DFT results

ScTaMn₄ (space group R3m) by r2SCAN → unscreened intraband plasma energy 3.03 eV, minimum Drude plasma frequency over polarization directions 2.83 eV, lowest-energy plasmon 17.12 eV, αs (opaque sample) 42 %, VLT (10 nm film) 19 %, hyperbolic spectral bandwidth Δ(ħω) 0.00 eV
Zr₆Co₂Ag (space group Immm) by r2SCAN → unscreened intraband plasma energy 1.72 eV, lowest-energy plasmon 15.69 eV, plasmonic FOM (−Re ε/Im ε) at 633 nm 0.12, αs (opaque sample) 40 %, VLT (10 nm film) 23 %, hyperbolic spectral bandwidth Δ(ħω) 0.00 eV
Sr2LaSe3 (space group C2/m) by r²SCAN+rVV10 → unscreened intraband plasma energy 3.41 eV, minimum Drude plasma frequency over polarization directions 3.34 eV, lowest-energy plasmon 1.41 eV, interband absorption onset energy 1.35 eV, width of the transparency window above the plasmon 0.00 eV, αs (opaque sample) 69 %
CaMg₄ (space group I4/m) by r2SCAN → unscreened intraband plasma energy 5.43 eV, minimum Drude plasma frequency over polarization directions 5.04 eV, lowest-energy plasmon 10.28 eV, plasmonic FOM (−Re ε/Im ε) at 633 nm 2.0, αs (opaque sample) 18 %, VLT (10 nm film) 32 %
HfAgZn14 (space group Amm2) by r2SCAN → unscreened intraband plasma energy 4.87 eV, minimum Drude plasma frequency over polarization directions 4.45 eV, lowest-energy plasmon 12.88 eV, plasmonic FOM (−Re ε/Im ε) at 633 nm 0.46, αs (opaque sample) 26 %, VLT (10 nm film) 12 %
MgAg₈Ga₄ (space group C2/m) by r2SCAN → unscreened intraband plasma energy 6.33 eV, minimum Drude plasma frequency over polarization directions 6.11 eV, lowest-energy plasmon 9.99 eV, plasmonic FOM (−Re ε/Im ε) at 633 nm 1.0, αs (opaque sample) 22 %, VLT (10 nm film) 24 %
VWMoRu (space group F4̄3m) by r2SCAN → unscreened intraband plasma energy 5.52 eV, lowest-energy plasmon 10.70 eV, αs (opaque sample) 35 %, VLT (10 nm film) 11 %, mean imaginary part of the interband dielectric function from 800 to 2500 nm 47
aurostibite (gold diantimonide) by r2SCAN → unscreened intraband plasma energy 4.87 eV, lowest-energy plasmon 15.27 eV, plasmonic FOM (−Re ε/Im ε) at 633 nm 0.11, αs (opaque sample) 36 %, VLT (10 nm film) 14 %, mean imaginary part of the interband dielectric function from 800 to 2500 nm 35
LaYSc₂S₄ (space group P2/m) by r2SCAN → unscreened intraband plasma energy 5.60 eV, minimum Drude plasma frequency over polarization directions 5.36 eV, lowest-energy plasmon 2.77 eV, width of the transparency window above the plasmon 0.00 eV, plasmonic FOM (−Re ε/Im ε) at 633 nm 2.3, αs (opaque sample) 30 %
Y₁₀Si₃Sb₃ (space group P6̄2m) by r2SCAN → unscreened intraband plasma energy 2.31 eV, minimum Drude plasma frequency over polarization directions 2.16 eV, lowest-energy plasmon 14.39 eV, αs (opaque sample) 55 %, VLT (10 nm film) 35 %, hyperbolic spectral bandwidth Δ(ħω) 0.00 eV
Sr₂CuIn₈ (space group P4/mmm) by r2SCAN → unscreened intraband plasma energy 5.55 eV, minimum Drude plasma frequency over polarization directions 4.53 eV, lowest-energy plasmon 11.31 eV, plasmonic FOM (−Re ε/Im ε) at 633 nm 1.3, αs (opaque sample) 21 %, VLT (10 nm film) 22 %
VMo₂ (space group Cmcm) by r2SCAN → unscreened intraband plasma energy 7.07 eV, minimum Drude plasma frequency over polarization directions 6.51 eV, lowest-energy plasmon 11.12 eV, plasmonic FOM (−Re ε/Im ε) at 633 nm 0.03, αs (opaque sample) 34 %, VLT (10 nm film) 14 %
Y₃AgAl₃Si₂ (space group P6̄2m) by r2SCAN → unscreened intraband plasma energy 3.30 eV, minimum Drude plasma frequency over polarization directions 2.51 eV, lowest-energy plasmon 14.86 eV, αs (opaque sample) 44 %, VLT (10 nm film) 21 %, hyperbolic spectral bandwidth Δ(ħω) 0.00 eV
Cu₅Au₅In₂ (space group C2/m) by r2SCAN → unscreened intraband plasma energy 7.14 eV, minimum Drude plasma frequency over polarization directions 6.85 eV, plasmonic FOM (−Re ε/Im ε) at 633 nm 1.4, αs (opaque sample) 23 %, VLT (10 nm film) 37 %, hyperbolic spectral bandwidth Δ(ħω) 0.00 eV
ScPdGe (space group Pnma) by r2SCAN → unscreened intraband plasma energy 3.18 eV, minimum Drude plasma frequency over polarization directions 2.60 eV, lowest-energy plasmon 15.60 eV, αs (opaque sample) 49 %, VLT (10 nm film) 28 %, hyperbolic spectral bandwidth Δ(ħω) 0.00 eV
Th₄GeAsSe₂ (space group P2/m) by r²SCAN+rVV10 → unscreened intraband plasma energy 4.91 eV, lowest-energy plasmon 13.45 eV, αs (opaque sample) 47 %, VLT (10 nm film) 58 %, hyperbolic spectral bandwidth Δ(ħω) 0.00 eV, mean imaginary part of the interband dielectric function from 800 to 2500 nm 16